Calculated properties

According to r²SCAN, YZn₂Al₂ (I4/mmm, tetragonal) has an enthalpy of formation of -0.5 eV atom⁻¹.
At the LDA level, MgRuNi2C (P4/mmm) (remark: doubtful: it includes the strain energy of another functional's geometry) shows an enthalpy of formation of -0.1 eV atom⁻¹.